DFT results

When Ta6MoC7 [C2/m] is calculated with r2SCAN meta-GGA, the lattice constant a is 10.45 Å, the b-axis length is 3.137 Å and the unit-cell edge length c is 9.450 Å.